* a free-standing (100) film of 2 cation layers cut from polar orthorhombic (Pca21) HfO2, polar axis c, with 2 H2O taken up on each face per 25 Å² cell: LDA on r2SCAN+rVV10 geometries (remark: not checked against measurements; sensitive to the arrangement of H) magnitude of the difference between its faces' vacuum levels 0.00 eV
* O vacancy near the amorphous HfO$_{2}$/amorphous InGa$_{3}$Zn$_{2}$O$_{8}$ interface, 5.8 Å from interface 1 in a-HfO$_{2}$, coordinated by 4 Hf: HSE06 (remark: one site in one model; shallow levels aren't counted; a lower structure may be missing) stable charge across the gap of amorphous InGa3Zn2O8 2 e
* H-covered Si(111), reaction Si3H8(g) + H* → SiH3* + Si2H6(g) (exchange with a surface group; the molecule's Si atom gives one of its own H atoms to the leaving group, and takes the surface's) at a surface Si atom, 1.15 nm² cell: r2SCAN+rVV10 Si-Si distance at the transition state (a bond that the reaction forms) 2.84 Å, Si-H distance at the transition state (a bond that the reaction forms, shorter of two) 1.53 Å, Si-H distance at the transition state (a bond that the reaction forms, longer of two) 1.85 Å, Si-Si distance at the transition state (a bond that the reaction breaks) 3.25 Å, Si-H distance at the transition state (a bond that the reaction breaks, shorter of two) 1.55 Å, Si-H distance at the transition state (a bond that the reaction breaks, longer of two) 1.99 Å
* non-crystalline In–Ga–Zn oxide with [In]:[Ga]:[Zn] = 5:1:3, In atom (bonded to 5 O at 2.07 to 2.17 Å) (the lower in coupling of 2 such), defect-free, melt-quenched sample 4: r2SCAN with semicore states (remark: such values missed their lab check, which had only other elements; a learned potential made the glass; the sign means little, as η is near 1) quadrupole coupling C_Q of ¹¹⁵In 216 MHz
* AlN(10$\bar{1}$0)-supported Ir_6 cluster (bare support), energetically best mounded or standing shape: r2SCAN+rVV10 shortest Ir-Ir distance within the cluster 2.39 Å, shortest distance to a surface N atom 2.06 Å, net Bader charge on the cluster -1.15 e, net Hirshfeld spin moment on the cluster 3.8 μB, adhesion energy against the free cluster frozen in this shape (positive if bound) 12.02 eV
* amorphous Ga-Zn-O with Ga:Zn = 2:1, Ga atom (bonded to 4 O; 3.76 Å from the defect) at an O vacancy holding one H (charge -1; as H on metal; the missing O was bonded to 2 Ga and 1 Zn; nearest metals Ga at 1.3 Å, Ga at 2.0 Å, Zn at 2.1 Å, Ga at 3.1 Å and Ga at 3.3 Å): HSE06 on r2SCAN geometries (remark: such values missed their lab check; a learned potential made the glass; metals trap two of the electrons, and in HSE06 such forms are almost never as stable as charge +1) quadrupole coupling C_Q of ⁷¹Ga 22.7 MHz
* SiPh(OMe)3 adsorbed on bare Cu2O(111), non-dissociative adsorption, θ = 0.81 nm⁻²: ωB97M-V//r2SCAN+rVV10 (remark: not checked against measurements; the surface is metastable, as it has a lower form) adsorption energy (negative if bound) -2.91 eV
* bare Ru(0001), reaction RuO4 → RuO3* + O* at a full inhibitor layer of butanal (bound by butanal → C4H7O* + ½ H2; 3.8 per nm²), 1.57 nm² cell: rev-vdW-DF2//r2SCAN+rVV10 (remark: not checked against measurements; the inhibitors move aside, over an unknown barrier) reaction energy (from the separated reactants to the adsorbed products) -3.09 eV
* low-density amorphous InGaZnO$_{4}$ (5.53 g/cm³), Ga atom (neighbours O at 1.85, 1.86, 1.89 and 2.10 Å; nearest metal Ga at 2.86 Å; 1.85 Å from the defect) with the most spin in its sphere at an O vacancy (charge +1; the missing O was bonded to 1 In, 1 Ga and 2 Zn; nearest metals Ga at 1.8 Å, Zn at 2.0 Å, In at 2.3 Å, Zn at 2.6 Å and Ga at 3.5 Å): LAK on r2SCAN geometries (remark: a learned potential made the glass; this form is never the stable one in HSE06) net s spin on the atom (in its PAW sphere) 0.042 electrons, net p spin on the atom (in its PAW sphere) 0.040 electrons, net d spin on the atom (in its PAW sphere) 0.009 electrons
* polar orthorhombic (Pca21) HfO2 with Sn on 12.5% of the cation sites, stress-free, one quasi-random Hf28Sn4O64 cell: r2SCAN (remark: not checked against measurements) Hill bulk modulus 170 GPa, Hill shear modulus 107 GPa
* Ti→Ni substitution (Ti in place of Ni) at the Σ3 (111)[1$\bar{1}$0] symmetric tilt GB in CsCl-structure NiAl, 0.57 nm² per solute atom: PBEsol (remark: not checked against measurements) segregation energy from a substitutional site in bulk NiAl (negative if bound) (most stable site) -0.69 eV
* monoclinic (P21/c) HfO2 with Sc on 6.25% of the cation sites and compensating vacancies on 1.56% of the O sites, clamped to the polar phase's (001) plane at +1% biaxial strain, in its own lowest orientation, one quasi-random Hf30Sc2O63 cell: LDA (remark: not checked against measurements) shortest edge of the pseudocubic cell 5.027 Å, middle edge of the pseudocubic cell 5.175 Å, longest edge of the pseudocubic cell 5.226 Å
* Si2N2O [Cmc21], Sb on Si's site, in its lowest form at each charge: r2SCAN (remark: the supercell may bias an open shell's anisotropy; not checked against measurements) lowest principal value of the elastic dipole (positive if it expands the crystal) (charge 0) 2.9 eV, middle principal value of the elastic dipole (positive if it expands the crystal) (charge 0) 8.5 eV, highest principal value of the elastic dipole (positive if it expands the crystal) (charge 0) 18.8 eV
* monoclinic ZrO2 [P21/c], vacancy of O, on the O site with 3 Zr neighbours at a mean 2.09 Å, net spin 1 μB at charge +1 and 0 μB at charge 0, in a metastable form at charge 0: DD-r2SCAN (remark: such values missed their lab check) relaxation energy (charge +1, from the geometry of charge 0) 0.95 eV, Huang Rhys factor (charge +1, from the geometry of charge 0) 24, effective phonon energy (charge +1, along the +1/0 configuration coordinate) 33 meV, relaxation energy (charge 0, from the geometry of charge +1) 0.88 eV, Huang Rhys factor (charge 0, from the geometry of charge +1) 23, effective phonon energy (charge 0, along the +1/0 configuration coordinate) 31 meV
* Mg-doped anatase TiO$_{2}$ with 2 Mg substituting for Ti and 2 oxygen vacancies per 8 formula units, energetically preferred among sampled configurations, mechanically free, P21 structure, axes a ≤ b of the anatase parent cell: r2SCAN+rVV10 (remark: this method missed its lab check; the anatase cell is probably only metastable; the anatase cell is partly reconstructed) soft-mode frequency along a 427 cm-1, soft-mode frequency along b 170 cm-1, soft-mode frequency along c 75 cm-1, soft-mode share of the ionic permittivity along a 0.15, soft-mode share of the ionic permittivity along b 0.12, soft-mode share of the ionic permittivity along c 0.13
* beta-Si$_{3}$N$_{4}$, antimony dopant on a silicon site, total magnetic moment 0 μB for q = -1 and 1 μB for q = -2: r2SCAN (remark: it has rearranged away from the named sites; such energies were too low in their lab check) vertical photoionization energy (electron release from charge -2) 1.67 eV, vertical emission energy if radiative (hole capture at charge -2) 3.32 eV
* SiCl₂CH₂CHCH₂(ads) → SiClCH₂CHCH₂(ads) + Cl(ads) on Si-terminated NiSi₂(111): rev-vdW-DF2 (remark: not checked against measurements) reaction energy (each species adsorbed separately) -0.14 eV
* Be-substituted GaN (P63mc, Ga-site dopant fraction 6.25%, dopant concentration 2.7×10²¹ cm⁻³), regularly spaced neutral dopants, constrained to the pristine r2SCAN cell, no SO coupling: HSE06 on r2SCAN geometries (remark: not checked against measurements) dopant scattering potential for holes (rms matrix element times cell volume, between states 0.61 Å⁻¹ apart and 0.17 eV from the band edge) 26 eV Å³
* gaseous BiS⁺, cation of: bismuth monosulfide: ωB97M-V//ωB97X-D3(BJ) ground-state spin multiplicity 1
* beta-LiAl [Fd-3m], (111) top surface, current in that plane and perpendicular to [10-1], single crystal with fully diffuse surfaces: r2SCAN + a Boltzmann size-effect model (remark: not checked against measurements; its bulk resistivity comes from a calculation that missed its lab check) square-wire resistivity at 295 K (5 nm wide) 126 μΩ cm, square-wire resistivity at 295 K (10 nm wide) 82.9 μΩ cm, square-wire resistivity at 295 K (20 nm wide) 60.5 μΩ cm
* isolated Y⁰–Tc⁰ atom pair, lowest state found, V(r)/(Z_1Z_2e²/4πε_0r): scalar-relativistic r2SCAN (remark: not checked against measurements; r2SCAN's free Tc atom has a configuration that isn't the lowest in CCSD(T)) screening function (1.6 Å apart) 0.000349, screening function (1.8 Å apart) -5.58e-05, screening function (2 Å apart) -0.000204
* short-circuited Au(001)/BaTiO$_{3}$(001)/Au(001) capacitor with a tetragonal P4mm film, 16 cation planes thick, ending in TiO2 below and BaO above, fcc Au strained to fit the film, abrupt single-domain model, polarized toward the top interface, at the interface that the polarization points away from: r2SCAN+rVV10 (remark: not checked against measurements) areal density of contacts from the film's O to the electrode's Au 12.7 per nm², shortest length of contacts from the film's O to the electrode's Au 2.38 Å, mean length of contacts from the film's O to the electrode's Au 2.39 Å, areal density of contacts from the film's Ti to the electrode's Au 25.4 per nm², shortest length of contacts from the film's Ti to the electrode's Au 3.21 Å, mean length of contacts from the film's Ti to the electrode's Au 3.21 Å
* gas-to-solid reaction forming one Mo(s) from MoCl$_{5}$(g) and 5/2 HCHO(g), with 5/2 CO(g) and 5 HCl(g) as by-products: ωB97M-V with measured sublimation enthalpies (remark: this method missed its lab check) reaction enthalpy at 298 K -1.06 eV
* polar orthorhombic (Pca21) HfO2 with B on 6.25% of the cation sites and compensating vacancies on 1.56% of the O sites, stress-free, one quasi-random Hf30B2O63 cell, uniform polarization reversal with the polar and spacer layers swapping roles: HSE06 on r2SCAN+rVV10 geometries (remark: the band's highest image may be no saddle; another path to the same state is lower) calculated band gap (at the transition state) 5.84 eV
* wet-etch step in which aqueous HF$_{2}$⁻ breaks the Ge-O bond of the GeO$_{2}$ cluster model Ge(OH)$_{3}$-OGe(OH)$_{3}$, 1 M etchant, 3 more waters treated explicitly, associative channel: PBE0-D3(BJ)/SMD//B3LYP-D4 (remark: this method missed its lab check) Gibbs energy of the product complex relative to the separated reactants (25 °C) 3.8 kJ/mol
* the reaction SiH3Cl* → SiH3* + Cl* on Si-terminated IrSi(011) (axes b < a < c): optB88-vdW//rev-vdW-DF2 (remark: the same calculation in rev-vdW-DF2 missed its lab check; no saddle, as the path falls straight to the products; further bonds break past the saddle; the top lies below the separated reactants or products) energy of the proposed path's top above the adsorbed reactant -0.01 eV, energy of the proposed path's top relative to the gas-phase reactant -0.43 eV
* bare tungsten(110), reaction HfCl4 → HfCl3* + Cl* at a full inhibitor layer of 2,2,6,6-tetramethyl-3,5-heptanedione (enol) (bound by Hthd → C11H19O2* + ½ H2; 1.3 per nm²), less one molecule per cell,, 1.48 nm² surface unit cell: optB88-vdW//r2SCAN+rVV10 (remark: not checked against measurements) transition-state energy (relative to the separated reactants) -2.71 eV, activation barrier (from the adsorbed state) 0.25 eV, shift of the transition-state energy by the inhibitor (inhibited less uninhibited surface, each at its best site) -0.26 eV, reaction energy (from the separated reactants to the adsorbed products) -2.79 eV
* S in place of Si at the (113) twin boundary in C54-phase TiSi$_{2}$, solute density 1.4 per nm², axis labels chosen so that a < b < c: r2SCAN (remark: not checked against measurements) segregation energy from the same sort of site in bulk TiSi2 (negative if bound) (most stable site) -0.32 eV
* Mn in place of one Cu atom 4.1 Å below the Cu(111) surface: rev-vdW-DF2 (remark: this method missed its lab check on pure metals) substitution energy (Mn taken from a free Mn atom, Cu returned to solid Cu) -3.43 eV
* dissociation of adsorbed SiH$_{2}$I into adsorbed SiH$_{2}$ and an adsorbed I atom on Si-terminated PtSi(011) (axes b < a < c): r2SCAN+rVV10//rev-vdW-DF2 (remark: the same calculation in rev-vdW-DF2 missed its lab check) activation barrier from the adsorbed reactant 0.31 eV
* [Fe(NH$_{3}$)(H$_{2}$O)$_{5}$]²⁺(aq) + NH$_{3}$(aq) ⇌ [Fe(NH$_{3}$)$_{2}$(H$_{2}$O)$_{4}$]²⁺(aq) + H$_{2}$O: LC-ωPBE-D3(BJ)/SMD//B3LYP-D4 with no outer waters (remark: the same calculation in ωB97M-V/SMD missed its lab check; the method's mean absolute error on like measurements is 8.8 log units) log10 of the binding constant at 25 °C 4.1
* wz-AlN:In (16.7 at.% of cations) with In in unbroken [0001] columns, Al$_{40}$In$_{8}$N$_{48}$ supercell, zero stress: LDA static permittivity perpendicular to c (at fixed strain) 8.71, static permittivity along c (at fixed strain) 10.21